Computed values

1. In3Ga2Al3As8 (space group P222), Cd substituting for In (site 2 of 3), 1 in 6: SevenNet-l3i5 (machine-learned potential) energy of substitution 0.19 eV